Q: What does DFT (PBEsol) give for P lattice diffusion in face-centred cubic Ir (remark: the same calculation in r2SCAN missed its lab check)?
A: The ΔE_sub of P relative to the most stable P state there is 0.00 eV and the energy of the P–vacancy pair on the Ir lattice sites above the P ground-state configuration there is 1.00 eV.